DFT results

crystal; symmetry; system; theory; remark; result
YScInN3; P3m1; under +1.5% shear between [11-20] and [1-100]; DFT (r2SCAN); doubtful; mh* (harmonic average over directions) 0.478 m₀
BaZnCO3F2; P63/m; (10-10) plane strained biaxially by -3%; DFT (PBEsol); doubtful; mh* (harmonic average over directions) 4.902 m₀
antifluorite lithium telluride; Fm-3m; 1 GPa; TASK; -; mh* (harmonic average over directions) 0.556 m₀
SnSiO4; C2; at 4 GPa; DFT (PBEsol); doubtful; mh* (harmonic average over directions) 5.949 m₀
In2BP2As; Imm2; -; SCAN; -; mh* (harmonic average over directions) 0.158 m₀
InAlO3; P63/mmc; 4.5 GPa; PBE+D3; -; mh* (harmonic average over directions) 1.436 m₀
ScInGa2O6; R3; -1.2% [1-100] uniaxial strain; DFT (PBEsol); doubtful; mh* (harmonic average over directions) 1.892 m₀
Zn5S2Se2Te; I-4m2; -; SCAN; doubtful; mh* (harmonic average over directions) 0.338 m₀
K3TaO8; I-42m; (001) plane strained biaxially by +1.6%; DFT (r2SCAN); doubtful; mh* (harmonic average over directions) 4.091 m₀
scandium arsenate; I-4; -; revPBE+D3(BJ)-ATM; doubtful; mh* (harmonic average over directions) 4.842 m₀
Al5InAsSb5; Cm; on the lattice of InGa5AsSb5; DFT (PBE); -; mh* (harmonic average over directions) 0.129 m₀
CdZnTe2; P3m1; (0001) plane strained biaxially by +2%, remaining dimensions unchanged; DFT (r2SCAN); -; "mh* (harmonic average over directions) 0.248 m₀; energy relative to the unstrained structure 6.980 meV per atom; average in-plane stress (tensile positive) 1.809 GPa"
yttrium tantalate; P-4m2; -; DFT (PBEsol); -; mh* (harmonic average over directions) 1.334 m₀
Be3Zn3SSe5; P3m1; -; LAK; -; mh* (harmonic average over directions) 0.495 m₀
SnGe3Se3Te; Pm; under +1.8% shear between [100] and [010]; SCAN; -; mh* (harmonic average over directions) 0.244 m₀
RbPbI2Br; Pmmm; 4 GPa; DFT (PBEsol); -; mh* (harmonic average over directions) 0.249 m₀